r2SCAN meta-GGA run on cubic Cu in Fm-3m, #225, complex of an interstitial N atom and a substitutional S_Cu defect, 108-atom host supercell, defects separated by 2.74 Å, no host atom adjacent to both, 5 copper atoms next to the nitrogen finished: displacement of S off the lattice site = 0.70 Å